Computed values

wurtzite AlN in P63mc, Be on Al's site, net spin 1 μB at charge 0 and 0 μB at charge -1
functional: HISS
remark: the carrier changes its orbital on the way; such barriers missed their lab check, and real ones can be far lower
Marcus capture barrier (electron capture at charge 0): 2.47 eV
Marcus capture barrier (hole capture at charge -1): 0.00 eV

clean β-Ga2O3(010) slab, C atom (bonded to O and 2 C) of intact adsorbed acetylacetone (enol), areal coverage of 0.73 per square nanometer
functional: r2SCAN on r2SCAN+rVV10 geometries
remark: the surface is metastable, as it has a lower form; at best metastable, as a reacted form is lower; a bond of the surface opens; less sure, as electrons probably drifted into a level that the hole pulls down
Bader charge of C (with the core hole, counting its charge): -0.32 e
adsorbate's gain of Bader electrons with the core hole (which overstates the charge transfer): 0.37

interstitial O in amorphous In-Ga-Zn oxide (In:Ga:Zn = 1:1:2), at a site where it rests at charge 0 as a peroxide ion, with O bonded to Zn at 1.97 Å, In at 2.17 Å, and O bonded to Zn at 2.06 Å, Zn at 2.06 Å, Zn at 2.41 Å
functional: DFT (r2SCAN)
remark: a learned potential made the glass; not checked against measurements, and a related check on crystals missed; a single hole may be bound too weakly; one site in one model
effective correlation energy U: -0.48 eV

reconstructed NH2-bearing α-cristobalite SiO2(101) with F in place of 3.7 NH2 per nm², 1.63 nm² slab cell
functional: r2SCAN+rVV10
remark: from a provisional projection; the surface is metastable, as it has a lower form
mean F-Si ICOHP (added F bonded to 1 Si): -9.10 eV
mean F-Si bond order ICOBI (added F bonded to 1 Si): 0.68

polar orthorhombic Hf0.5Zr0.5O2 (space group 29) with cation-site Ba at 3.12% and compensating O vacancies on 1.56% of the O sublattice, coherent with the (111) plane of the polar phase at -1% biaxial strain, in its own most stable orientation, one SQS supercell (Zr16Hf15BaO63)
functional: HSE06 on r2SCAN+rVV10 geometries
remark: not checked against measurements
highest filled level relative to the polar Pca21 film's (aligned at the anions): 0.00 eV
lowest empty level relative to the polar Pca21 film's (aligned at the anions): 0.00 eV

the reaction cyclo[C(CH2CH3)(SiI2)CHCHCHCH]* → (EtCp)* + SiI2* on Co/Si-terminated CoSi2(110)
functional: harmonic transition-state theory on r2SCAN+rVV10//rev-vdW-DF2
remark: the same calculation in rev-vdW-DF2 missed its lab check on barriers
log10 of the forward rate constant in s⁻¹ (200 °C): 3.3
log10 of the forward rate constant in s⁻¹ (300 °C): 5.3
log10 of the forward rate constant in s⁻¹ (400 °C): 6.8

amorphous ternary oxide containing indium and gallium in a mole ratio of 3 to 1, O atom (bonded to 4 In; 3.53 Å from the defect) at interstitial H (charge +1; as a hydroxyl; nearest metals In at 2.7 Å, In at 2.7 Å, In at 2.8 Å, In at 2.9 Å and In at 3.0 Å)
functional: DFT (r2SCAN)
remark: such values missed their lab check; a learned potential made the glass; includes a lasting rearrangement of the glass
quadrupole coupling C_Q of ¹⁷O: -1.27 MHz
field-gradient asymmetry η: 0.32

sinoite (Si2N2O), Ni on the Si site, charge -2, spin 1, about C1 symmetry, nucleus: Si with 1 O at 1.57 Å and 3 N at 1.74 to 1.75 Å, 3.06 Å from the atom with the most spin
functional: r2SCAN on HSE06 geometries
remark: the isotropic part lacks core polarization
isotropic ²⁹Si hyperfine coupling a: -9.47 MHz
axial ²⁹Si hyperfine coupling b (A∥ = a + 2b): -0.90 MHz

O on N's site with added H near the interface of Al2O3 on GaN(0001), at a depth of 0.9 Å in GaN, measured from interface 1 between its Ga face (0001) and Al2O3
functional: HISS
remark: one site in one model; not checked against measurements
passivation reaction energy (negative if exothermic) exchanging atoms with H2 molecules (Fermi level at mid-gap of GaN): 0.05 eV

GaN, Pd on the Ga site, neutral charge state, spin moment 3 μB, defect density 1×10²⁰ cm⁻³, orientationally averaged
functional: HSE06 (partly with r2SCAN force constants) + T-matrix and Boltzmann transport
remark: the same calculation in r2SCAN missed its lab check; leaves out scattering by the defect's spin or reorientation
lattice thermal conductivity at 200 K: 194 W/(m K)
lattice thermal conductivity at 400 K: 100 W/(m K)
lattice thermal conductivity at 600 K: 70.3 W/(m K)

N-decorated O vacancy near the interface of amorphous HfO2 on amorphous In2O3, in the amorphous HfO2, 0.0 Å away from interface 1
functional: HISS
remark: one site in one model; a lower state of another sort isn't counted; a lower structure may be missing; the defect moves or rebonds away from this site; includes a wider rearrangement of the stack; its depth differs with its charge; not checked against measurements
passivation reaction energy (negative if exothermic) exchanging atoms with N2 molecules (Fermi level at mid-gap of amorphous In2O3): 0.82 eV
passivation reaction energy (negative if exothermic) from NH3, releasing 3/2 H2 (Fermi level at mid-gap of amorphous In2O3): 2.04 eV

amorphous In2O3 (a-In2O3), O atom (neighbours In at 2.15 Å (which has 5 O), In at 2.16 Å (5 O), In at 2.27 Å (4 O), In at 2.33 Å (6 O); 2.94 Å from the defect) at an O vacancy (charge 0; the missing O was bonded to 3 In; nearest metals In at 1.9 Å, In at 2.0 Å, In at 2.3 Å, In at 2.5 Å and In at 3.4 Å), broadening of 1 eV, energy axis shifted so the ZnO peak matches experiment
functional: r2SCAN with a full core hole
remark: not checked against measurements; a learned potential made the glass; it may ionize in a larger cell; includes a lasting rearrangement of the glass
peak cross-section of the O K-edge absorption (1st of 3 peaks): 1.01 Mb
peak cross-section of the O K-edge absorption (2nd of 3 peaks): 0.79 Mb
peak cross-section of the O K-edge absorption (3rd of 3 peaks): 0.79 Mb